DFT results

[r²SCAN and r²SCAN+rVV10] Sr2Bi2Se5 (space group P-3m1): static dielectric constant ε_0 = 30.7
[r²SCAN and HSE06] AgTiTeO6 (space group C2/c): static dielectric constant ε_0 = 14.6
[r²SCAN and r²SCAN+rVV10] SrAl2As2 (space group R-3m): static dielectric constant ε_0 = 14.1
[r²SCAN] cristobalite-type BAsO4: static dielectric constant ε_0 = 5.4
[r²SCAN] SrAlSiN3 (space group P2_1): static dielectric constant ε_0 = 11.9
[r²SCAN and r²SCAN+rVV10] SiNF (space group Pmn21): static dielectric constant ε_0 = 5.3
[r²SCAN and r²SCAN+rVV10] ZnIn2Te4 (space group I-4): static dielectric constant ε_0 = 11.6
[r²SCAN+U and HSE06] SrFeBP2O8(OH)2 (space group C2/c): static dielectric constant ε_0 = 7.9